Calculated properties

orthorhombic CsGe3P3 in No. 26 / PBEsol / CBM effective mass 0.45 m0
orthorhombic Nb2O5 in No. 65, -1% uniaxial strain along [001] / PBEsol / calculated lowest direct band-gap energy E_dir 2.178 eV; vs experiment: unstrained Nb2O5 (orthorhombic, Pbam): band gap = 3.5 eV
Bi5SbSe6 in P3m1, +2.25% shear strain between [1-100] and [0001] / PET-OMat-S+D3(BJ) (machine-learned potential) / elastic strain energy 1.250 meV per atom / τ 0.645 GPa
cubic Al2Zn2Hg4Cr7 in No. 227 / PBE / V/N 16.9 Å^3/atom